Simulation summary

r2SCAN meta-GGA gives C40 Si₂Ta [#180] a net magnetic moment μ of 0.00 μ_B/atom. r2SCAN meta-GGA predicts that GaPt₂Sr₃ [#63] has a net magnetic moment μ of 0.00 μ_B/atom. r2SCAN meta-GGA gives Sc16Ge15O50(CO6) [R-3m] a net magnetic moment μ of 0.00 μ_B/atom. r2SCAN meta-GGA gives Al₅Cu₆ [#65] a net magnetic moment μ of 0.00 μ_B/atom. r2SCAN meta-GGA predicts that TiMo8 [I4/mmm] has a net magnetic moment μ of 0.00 μ_B/atom. r2SCAN+rVV10 predicts that antiperovskite CTlY₃ [#221] has a net magnetic moment μ of 0.00 μ_B/atom. r2SCAN+rVV10 predicts that CrIn₁₅S₈Se₁₆ [#8] (remark: the magnetic order is undecided) has a net magnetic moment μ of 0.07 μ_B/atom. HSE06+D3 gives ordered AgInTe₀.₅Se₁.₅ [#5] a net magnetic moment μ of 0.00 μ_B/atom.